Ni2CoAlS4 (Cm)
functional: DFT-r2SCAN
formation energy from the elements: -0.7 eV/atom

Sr5P2Cl4 (P2/m)
functional: DFT-r2SCAN
formation energy from the elements: -2.2 eV/atom

mullite-type Bi2Fe2Al2O9
functional: DFT-r2SCAN
formation energy from the elements: -2.1 eV/atom

Cs3MnO2(SeO3) (P-1)
functional: r2SCAN+U
formation energy from the elements: -1.6 eV/atom

V2Mn3Fe4Al3 (P-3m1)
functional: DFT-r2SCAN
formation energy from the elements: -0.2 eV/atom

FeZrCl6 (P312)
functional: r2SCAN+U
formation energy from the elements: -1.8 eV/atom

CrO3 (P4/nmm)
functional: r2SCAN+rVV10
formation energy from the elements: -1.5 eV/atom
expt.: CrO3 (Ama2): formation enthalpy = -140.9 kcal/mol, or -1.528 eV/atom (298 K)

Lu3O4Cl (Cmcm)
functional: DFT-PBE
formation energy from the elements: -3.3 eV/atom